Computed values

Y8CrCo15 [R-3m, no. 166] | r2SCAN | V/N: 15.7 Å3/atom
TiV2O5 [P-1, no. 2] | r2SCAN+U | net spin moment: 0.00 μB per atom
MnFeF6 [P-1, no. 2] | r2SCAN+U | bulk modulus K: 30 GPa
Zn4Te3Se [P-43m, no. 215] | r2SCAN | elastic shear modulus: 26 GPa | Young's modulus: 67 GPa
MgSc2ZrO6 [R3, no. 146] | r2SCAN | elastic shear modulus: 86 GPa | Young's modulus: 222 GPa
CoSc2VN4 [P-1, no. 2] | r2SCAN | ΔEf: -1.36 eV/atom
BaHfWO6 [Pc, no. 7] | r2SCAN | ΔEf: -3.13 eV/atom
LaHfSbO6 [Pna21] | r2SCAN+rVV10 | net spin moment: 0.00 μB per atom
Ti4CoC2 [Cmcm, no. 63] | r2SCAN | bulk modulus K: 192 GPa
KNaRu2O6 [P4/mmm] | r2SCAN | max. atomic moment: 1.21 μ_B | volume magnetization μ0M: 0.00 T | ferromagnetic stabilization energy relative to the lowest competing magnetic order: -215 meV per magnetic atom
Y2Zr4O11 [Cc, no. 9] | diffusion Monte Carlo on cohesion (with LDA's fixed nodes) | DMC cohesive energy: 7.56 eV/atom
TaVRu2 [I4/mmm, no. 139] | PBEsol | density: 12.51 g/cm3 | energy above the convex hull of competing phases: 104 meV per atom | DOS at the Fermi level: 1.41 per eV per atom
Y4Co19Ir [Cmmm] | r2SCAN | magnetization μ_0M (r2SCAN): 1.08 T | self-consistent r2SCAN anisotropy field: 8.0 T | self-consistent r2SCAN energy-product limit: 233 kJ/m³ | dimensionless magnetic hardness calculated self-consistently with r²SCAN: 1.92
Ag3CuTeS [I213, no. 199] | HSE06+D3 | ΔEf: -0.09 eV/atom
YPdRuO5 [Pbam, no. 55] | HSE06 | net spin moment: 0.00 μB per atom
ScTi4Mn2 [R-3m, no. 166] | r2SCAN | net spin moment: 0.00 μB per atom
KSrCl3 [Pnma, no. 62], treated as non-magnetic | r2SCAN+U | ΔEf: -2.58 eV/atom
CoPd5SiB [Pmc21, no. 26] | r2SCAN (remark: the magnetic order is undecided) | net spin moment: 0.00 μB per atom
Mg2Ta2O5 [Im-3m] | r2SCAN (remark: the magnetic order is undecided) | net spin moment: 0.07 μB per atom
NaTiHg [Pmm2, no. 25] | r2SCAN | max. atomic moment: 0.78 μ_B | volume magnetization μ0M: 0.02 T | modulus of the electron spin polarization P(EF): 4 %
NiCu7 [Fm-3m, no. 225] | r2SCAN | net spin moment: 0.00 μB per atom
Cu3AlTe4 [I-42m, no. 121] | BEEF-vdW | ΔEf: -0.18 eV/atom
CaCrN2 [Fdd2] | r2SCAN | V/N: 12.9 Å3/atom
V2WO7 [P21, no. 4] | r2SCAN+U+rVV10 | density: 6.13 g/cm3 | energy above the convex hull of competing phases: 37 meV per atom [experiment: V2WO7 (monoclinic, C2): density 5.41 g/cm³ (directly measured, not X-ray)]
Y2Mn2Te5 [Immm, no. 71] | r2SCAN+rVV10 | net spin moment: 0.00 μB per atom
Li8SiSe6 [I-4, no. 82] | HSEsol | ΔEf: -1.22 eV/atom
GeSi2O2 [P2221, no. 17] | r2SCAN | net spin moment: 0.00 μB per atom
tetragonal spinel CuFe2O4 | HSE06 | ΔEf: -1.38 eV/atom [experiment: CuFe2O4 (phase not stated): formation enthalpy -230.69 kcal/mol (single crystal, 298 K)]
Ca2FeAl2Si3O12(OH) [P21/m, no. 11] | r2SCAN+U | ΔEf: -3.02 eV/atom [experiment: formation enthalpy -6462 kJ/mol, or -3.0442 eV/atom (epidote, 298 K, equilibrium octahedral order/disorder state)]
MgHgNi2O4 [P-3m1] | r2SCAN+U | density: 7.73 g/cm3 | energy above the convex hull of competing phases: 31 meV per atom
Co2MnGe [Fm-3m], (210) surface | r2SCAN | surface energy: 2.22 J/m^2
MnFeHfN3 [I4/mmm, no. 139] | r2SCAN | max. atomic moment: 3.15 μ_B | volume magnetization μ0M: 0.60 T | modulus of the electron spin polarization P(EF): 31 % | ferromagnetic stabilization energy relative to the lowest competing magnetic order: -10 meV per magnetic atom